{"compound": "Ti2Rh4Ni2B", "space_group": "I4/mmm", "system": "(101) surface, 4.4 Å film", "method": "r²SCAN+rVV10", "calculated bandgap [eV]": 0.00}